crystal & system & theory & remark & change in the vacuum energy level from the adsorbate-free to the adsorbate-covered surface [eV] \\
\hline
aminated m-HfO$_2$(001) (3.8 μ-NH$_2$ nm⁻², 3.8 μ-OH nm⁻²) & reacted O3 (split into HO2 (with H from the slab, on Hf) and H2NO (with NH2 from the slab, with no bond to the surface)), coverage 0.95 per nm² & r2SCAN on r2SCAN+rVV10 geometries & the surface is metastable, as it has a lower form; other products may be lower & 0.40 \\